orthorhombic Zn6Pt5 (1 0 0) in Immm; DFT-r2SCAN; γ_surf 1.28 J/m²
MnV2O4 in I41/amd, (103) surface; DFT-r2SCAN; γ_surf 1.48 J/m²
tetragonal Nd2CaTe4 (1 0 0) in I-42d; r2SCAN+rVV10; γ_surf 0.66 J/m²
rhombohedral PdCa7F16 (10-17) in R-3m; DFT-r2SCAN; γ_surf 0.59 J/m²
cubic Sr3BaO4 (1 0 0) in Pm-3m; DFT-r2SCAN; γ_surf 0.49 J/m²
orthorhombic GaBa2N (1 0 1) in Pnma; DFT-r2SCAN; γ_surf 0.45 J/m²
hexagonal Ga6Ni4Nd (0001) in P-6m2, spin polarisation off; DFT-r2SCAN; γ_surf 1.41 J/m²
I3Br in P-1, (012) surface; r2SCAN+rVV10; γ_surf 0.14 J/m²
tetragonal Gd2Ba2O5 (1 0 0) in P4mm; DFT-r2SCAN; γ_surf 0.72 J/m²
orthorhombic AlZn2Ti2 (1 1 1) in Cmmm; DFT-r2SCAN; γ_surf 1.67 J/m²
ZrTiAg in I4mm, (105) surface; DFT-r2SCAN; γ_surf 1.75 J/m²
tetragonal TiHf2Si2 (2 1 0) in P4/mbm; DFT-r2SCAN; γ_surf 2.37 J/m²